DFT results

formula; system; method; mean length of the Co–F bonds [Å]; average Co–OH₂ bond length [Å]; number of H-bonds donated by the solute to the outer waters; number of H-bonds accepted from outer-shell waters
[CoF(H₂O)₅]²⁺(aq); singlet state, octahedral geometry; B3LYP-D4/C-PCM with 12 explicit outer waters; 1.859; 1.917; 9; 3